DFT results

Task: estimate the r2SCAN+rVV10 result for the band of the skeletal bend at CH bonded to two C and Ru (mixed with the antisymmetric Ru-C stretch of CH bonded to two C and Ru; one mode per cell) at the reacting site after the step O-H* + Ru(EtCp)(dmpd) → O-Ru(EtCp)* + Hdmpd (dmpd = 2,4-dimethylpentadienyl) on SiO2(101) (α-cristobalite, 4.9 single silanols/nm²) (1.6 nm² cell) (remark: such values missed their lab check in r2SCAN+rVV10; the product may have lower forms).
Answer: harmonic normal-mode frequency 581 cm-1 and harmonic wavenumber ν̃ of the deuterated analogue (D instead of H) 508 cm-1

Task: estimate the HSE06 on r2SCAN geometries result for an In atom (bonded to 5 O; 3.92 Å from the defect) at an O vacancy holding one H (charge +1; as H on metal; the missing O was bonded to 2 In, 1 Ga and 1 Zn; nearest metals In at 2.1 Å, Zn at 2.2 Å, Ga at 2.2 Å, In at 2.8 Å and Ga at 3.3 Å) in a-InGaZnO4 (cooling rate 3 K/ps) (remark: such values missed their lab check, which had only other elements; a learned potential made the glass; includes a lasting rearrangement of the glass).
Answer: ¹¹⁵In NMR quadrupolar coupling parameter C_Q 151 MHz

Task: estimate the r2SCAN + T-matrix and Boltzmann transport result for a vacancy on O's site in monoclinic HfO2 (P21/c) (fourfold O site, charge +2, no free-carrier scattering, averaged over directions) (remark: this method missed its lab check on dopants that give free carriers; the defect's scattering is probably a little low; the host's anharmonic force constants fit less well than usual; a lower structure may have been missed; this charge state may not be the stable one).
Answer: κph (T = 300 K, n_def = 1 × 10¹⁷ cm⁻³) 13.0 W/(m·K), κ_lat(300 K) at a defect concentration of 1×10¹⁸ cm⁻³ 13.0 W/(m·K), κL at 300 K with 1 × 10¹⁹ defects/cm³ 12.6 W/(m·K), kph (300 K, defect conc. 1e20 cm⁻³) 10.4 W/(m·K) and 300 K lattice thermal conductivity at a defect density of 1E21 cm-3 5.56 W/(m·K)

Q: What does r2SCAN+rVV10 give for Cl2 on unpassivated, bare Ru(0001) (coverage 0.99 per nm², reacted: split into 2 × Cl (on Ru), 1 Cl-Cl bond opened)?
A: The non-local van der Waals contribution to the adsorption energy is -0.38 eV.

Task: estimate the LAK + Landauer transport result for Ta at the Σ3(110) twist GB in bcc Mo (substituting for Mo, 4.75 solute atoms per nm²) (remark: the same calculation in r2SCAN missed its lab check on pure metals' clean boundaries; the solute hardly binds there; the solute's site lies off the boundary plane; may not be converged).
Answer: excess specific resistance relative to the clean boundary 0.118 fΩ m², RA 0.910 fΩ m², mean electron reflection probability 50.3 % and ballistic Landauer conductance per unit area 0.5528 ×10¹⁵ S/m²